Computed values

compound & system & theory & remark & result \\
\hline
gaseous InCl2(NMe2) & name: dichloro(dimethylamido)indium & ωB97M-V//ωB97X-D3(BJ) & - & energy of the optimised cation relative to the vertically ionised molecule -0.48 eV; energy change on structural relaxation of the anion after vertical electron attachment -1.42 eV \\
gaseous BH2(iPr) & name: isopropylborane & ωB97M-V//ωB97X-D3(BJ) & - & energy of the optimised cation relative to the vertically ionised molecule -1.17 eV \\
gaseous CH2=NH & name: methanimine & ωB97M-V//ωB97X-D3(BJ) & - & energy of the optimised cation relative to the vertically ionised molecule -0.75 eV \\
gaseous W(iPr)F5 & name: pentafluoro(isopropyl)tungsten & ωB97M-V//ωB97X-D3(BJ) & DFT may falsely share the charge between the ion's pieces & change in cation energy upon optimization from the neutral structure to loosely bound fragments -2.01 eV \\
gaseous MoH2F & name: fluorodihydridomolybdenum & ωB97M-V//ωB97X-D3(BJ) & - & cation relaxation energy (E$_{rearranged}$ − E$_{neutral}$ geometry) -1.02 eV; energy change on structural relaxation of the anion after vertical electron attachment -0.71 eV \\
gaseous WCl2(NH2) & name: amidodichlorotungsten & ωB97M-V//ωB97X-D3(BJ) & a ground state's spin is unsure & energy of the optimised cation relative to the vertically ionised molecule -0.34 eV; energy change on structural relaxation of the anion after vertical electron attachment -0.02 eV \\
gaseous Sn(allyl) & name: (allyl)tin & ωB97M-V//ωB97X-D3(BJ) & - & energy of the optimised cation relative to the vertically ionised molecule -0.06 eV; change in anion energy upon optimization from the neutral structure (anion rearranges) -0.33 eV \\
gaseous SnH3(SiH3) & name: trihydrido(silyl)tin & ωB97M-V//ωB97X-D3(BJ) & - & energy of the optimised cation relative to the vertically ionised molecule -0.96 eV \\
gaseous IrF3 & name: iridium trifluoride & ωB97M-V//ωB97X-D3(BJ) & a ground state's spin is unsure & energy of the optimised cation relative to the vertically ionised molecule -0.19 eV; energy change on structural relaxation of the anion after vertical electron attachment -0.57 eV \\
gaseous Ta(NEt2)3 & name: tris(diethylamido)tantalum & ωB97M-V//ωB97X-D3(BJ) & - & energy of the optimised cation relative to the vertically ionised molecule -0.27 eV \\
gaseous AsS2 & name: arsenic disulfide & ωB97M-V//ωB97X-D3(BJ) & spin-contaminated & cation relaxation energy (E$_{rearranged}$ − E$_{neutral}$ geometry) -1.58 eV \\
gaseous Pt(CO)3 & name: tricarbonylplatinum & ωB97M-V//ωB97X-D3(BJ) & - & energy of the optimised cation relative to the vertically ionised molecule -1.08 eV; energy change on structural relaxation of the anion after vertical electron attachment -0.14 eV \\
gaseous CH2Cl & name: chloromethyl radical & ωB97M-V//ωB97X-D3(BJ) & - & energy of the optimised cation relative to the vertically ionised molecule -0.19 eV; energy change on structural relaxation of the anion after vertical electron attachment -0.63 eV \\
gaseous YOCl & name: chlorooxoyttrium & ωB97M-V//ωB97X-D3(BJ) & - & energy of the optimised cation relative to the vertically ionised molecule -0.50 eV; energy change on structural relaxation of the anion after vertical electron attachment -0.09 eV \\
gaseous HfOCl2 & name: dichlorooxohafnium & ωB97M-V//ωB97X-D3(BJ) & - & energy of the optimised cation relative to the vertically ionised molecule -0.77 eV; energy change on structural relaxation of the anion after vertical electron attachment -0.06 eV \\
gaseous ZnCl(hmds) & name: (bis(trimethylsilyl)amido)chlorozinc & ωB97M-V//ωB97X-D3(BJ) & - & energy of the optimised cation relative to the vertically ionised molecule -0.44 eV \\
gaseous Sb(SiH3) & name: (silyl)antimony & ωB97M-V//ωB97X-D3(BJ) & - & energy of the optimised cation relative to the vertically ionised molecule -0.13 eV; energy change on structural relaxation of the anion after vertical electron attachment -0.09 eV \\
gaseous GeClBr & name: bromochlorogermylene & ωB97M-V//ωB97X-D3(BJ) & - & energy of the optimised cation relative to the vertically ionised molecule -0.30 eV; energy change on structural relaxation of the anion after vertical electron attachment -0.26 eV \\
gaseous MoCl2Br2 & name: dibromodichloromolybdenum & ωB97M-V//ωB97X-D3(BJ) & - & energy of the optimised cation relative to the vertically ionised molecule -0.17 eV; energy change on structural relaxation of the anion after vertical electron attachment -0.78 eV \\
gaseous Ru(EtCp)Et(CO)2 & name: dicarbonyl(ethyl)(ethylcyclopentadienyl)ruthenium & ωB97M-V//ωB97X-D3(BJ) & - & energy of the optimised cation relative to the vertically ionised molecule -0.52 eV \\
gaseous C4H2 & name: butadiyne & ωB97M-V//ωB97X-D3(BJ) & - & energy of the optimised cation relative to the vertically ionised molecule -0.13 eV \\
gaseous Zr(OEt)2 & name: diethoxozirconium & ωB97M-V//ωB97X-D3(BJ) & a ground state's spin is unsure; spin-contaminated & energy of the optimised cation relative to the vertically ionised molecule -0.21 eV; energy change on structural relaxation of the anion after vertical electron attachment -0.33 eV \\
gaseous CF3CHFCHF2 & name: 1,1,1,2,3,3-hexafluoropropane & ωB97M-V//ωB97X-D3(BJ) & - & energy of the optimised cation relative to the vertically ionised molecule -1.09 eV \\
gaseous SiH2F & name: fluorosilyl radical & ωB97M-V//ωB97X-D3(BJ) & - & energy of the optimised cation relative to the vertically ionised molecule -1.04 eV; energy change on structural relaxation of the anion after vertical electron attachment -0.55 eV \\